Simulation summary

r2SCAN ΔSCF on r2SCAN+rVV10 geometries gives an Al atom (in C4H10Al; bonded to 2 C, and to O of the surface) of reacted AlEt3 (split into C4H11AlO (with OH from the slab, with no bond to the surface) and C2H5 (on Si)) on dimer-reconstructed Si0.5Ge0.5(100) bearing OH on Si and H on Ge in all dimers, in an alternating left-right pattern along the row (adsorption density 0.82 nm⁻²) (remark: not checked against measurements; one random arrangement of the alloy; other products may be lower) an Al 2p3/2 core-level shift relative to Al bonded to 3 C in gas-phase AlEt3 of -0.43 eV, an initial-state part of the Al 2p3/2 shift (relative to Al bonded to 3 C in gaseous AlEt3) of 0.68 eV and a final-state (screening) part of the Al 2p3/2 shift (relative to Al bonded to 3 C in gaseous AlEt3) of -1.11 eV.